Within PET-OMat-S (machine-learned potential), a neutral Si vacancy (next to 3 Co and 6 V) in VCoSi (P-62m) (27-atom cell, from the pure elements) is found to have a formation energy of 3.33 eV.